Q: What does GGA-PBEsol give for a single W adatom on Mo(110) with Cu in a quarter of its top layer (remark: not checked against measurements; the added element's arrangement is assumed)?
A: The hopping diffusion barrier in the easiest direction is 1.127 eV and the barrier for exchange with a surface atom is 1.008 eV.

Task: estimate the GGA-PBEsol result for the band of the Si-N stretch of NH2 bonded to Si (mixed with the motion of the slab's own bonds; 7 modes per cell) at the reacting site before the step N-H* + HfCl4 → N-HfCl3* + HCl on NH2-terminated α-cristobalite SiO2(101) (4.9 NH2/nm²) (1.6 nm² surface cell) (remark: not checked against measurements; one of several forms of this termination; rough, from few k-points).
Answer: infrared intensity (per cell, summed over both in-plane directions) 170 km/mol

Q: What does r²SCAN give for the P-4m2 phase of Si3Ge with antimony substituted for 1.56% of its germanium atoms (1.9×10²⁰ dopants per cm³) (ordered alloy host at its undoped r2SCAN lattice constants, with a periodic neutral impurity array) (remark: the same calculation in HSE06 missed its lab check)?
A: The change from spin-orbit coupling in the optical effective mass (undoped host with as many electrons in rigid bands) is 0.0 %.

Q: What does r2SCAN+rVV10 give for the band of the Ga-O stretch of O bonded to Al, Ga and In (mixed with the Al-O stretch of O bonded to Al, Ga and In; skeletal bend at In bonded to five O; one mode per cell) at the reacting site before the step O-H* + O-AlMe2* → (O)2AlMe* + CH4 (earlier: AlMe3 monomer binds at O-H and loses Me as CH4) on amorphous InGaZnO4 surface with 6.9 OH groups per nm² (1.2 nm² surface cell) (remark: one small patch, and a learned potential made the glass; noisy force constants)?
A: The Cartesian force constant between the bond's two atoms (along the bond) is 15.9 eV/Å² and the share of the named motion in the band is 35 %.

Task: estimate the RPBE at r2SCAN's lattice result for the complex formed by magnesium replacing silicon and vanadium replacing silicon in 4H-SiC (4H, q = -2, C1 defect symmetry).
Answer: mean distance from Mg to 4 C neighbours (for the defect's Mg) 2.086 Å

Task: estimate the LAK on r2SCAN geometries result for an O atom (bonded to 4 Zn; 3.64 Å from the defect) at an O vacancy holding one H (charge +1; as H on metal; the missing O was bonded to 1 Ga and 3 Zn; nearest metals Zn at 1.6 Å, Ga at 2.3 Å, Zn at 2.5 Å, Ga at 3.0 Å and Zn at 3.2 Å) in In-Ga-Zn oxide (amorphous, 1:3:6 metal atomic ratio) (remark: such values missed their lab check; a learned potential made the glass).
Answer: quadrupole coupling C_Q of ¹⁷O 2.02 MHz

Task: estimate the HSE06 on r2SCAN geometries result for 4H-SiC (P63mc) with Tl on 1.56% of the Si sites (7.6×10²⁰ cm⁻³) (periodic array of neutral dopants, site beside 4 C (hexagonal), at the undoped r2SCAN lattice, site symmetry 3m, no spin-orbit coupling) (remark: not checked against measurements; another form is close in energy, and other methods may prefer it).
Answer: shift of the conduction band edge on doping (aligned at the host's cores) 0.061 eV, spectral weight kept by the conduction band edge 97 %, share of the conduction band edge on Tl 0.8 % and spin splitting of the conduction band edge (minority minus majority) 0.007 eV

Task: estimate the HSE result for near-interface V_Si in a SiO2/Si0.75Ge0.25(110) stack (Si0.75Ge0.25 strained to Si) (at a depth of 6.7 Å in the Si0.75Ge0.25 from interface 1, with 2 Ge + 2 Si as nearest neighbors) (remark: one site in one model; one charge is only metastable; this method missed its lab check).
Answer: transition level above valence band of amorphous SiO2 (-2/-3) 5.11 eV and transition level below conduction band of amorphous SiO2 (-2/-3) 2.36 eV

Q: What does r2SCAN on HSE06 geometries give for the Si(Hf)-Y(Hf) associate in zircon-type HfSiO4 (charge -2, spin 1/2, about C1 symmetry, nucleus: O with 2 Si at 1.65 to 1.70 Å and 1 Y at 2.39 Å, 1.7 Å from the atom with the most spin)?
A: The quadrupole coupling eQVzz/h of ¹⁷O is -5.62 MHz and the net spin on the atom (in its Voronoi cell) is 0.042 electrons.

Task: estimate the r²SCAN result for a Zn atom (bonded to 4 O; 3.46 Å from the defect) at an O vacancy holding one H (charge +1; as H on metal; the missing O was bonded to 2 Ga and 1 Zn; nearest metals Ga at 1.7 Å, Zn at 2.1 Å, Ga at 2.4 Å, Zn at 3.5 Å and Zn at 3.6 Å) in In-Ga-Zn oxide (amorphous, 1:1:2 metal atomic ratio) (remark: such values missed their lab check; a learned potential made the glass).
Answer: quadrupole coupling C_Q of ⁶⁷Zn -11.5 MHz and field-gradient asymmetry η 0.84

Task: estimate the r2SCAN ΔSCF on r2SCAN+rVV10 geometries result for a surface Si atom (bonded to 3 Co and 3 Si, and to Br of the adsorbate; 0.1 Å below the adsorbate-free surface's top heavy atom; one of 2 alike) beside reacted SiBr4 (split into Br2Si (on Co and Si) and 2 × Br (on Co and Si)) on clean Si-Co-Si trilayer-terminated CoSi2(111) (surface coverage 0.91 nm⁻²) (remark: its lab check passed, but had no case like this; other products may be lower).
Answer: core-level Si 2p3/2 binding energy (from the Fermi level, calibrated to one measured line) 99.38 eV, core-level Si 2p3/2 binding-energy shift (relative to the substrate's own line) -0.01 eV, initial-state part of the Si 2p3/2 shift (relative to the substrate's own line) 0.14 eV and final-state (screening) part of the Si 2p3/2 shift (relative to the substrate's own line) -0.15 eV

Q: What does PBEsol on HSE06 geometries give for the Ti(Al)-Zr(Al) associate in wurtzite AlN (charge 0, spin 1, about Cs symmetry, nucleus: Ti with 4 N at 1.99 to 2.10 Å, part of the defect and with the most spin) (remark: the ground state is unsure)?
A: The net spin on the atom (in its Voronoi cell) is 0.962 electrons.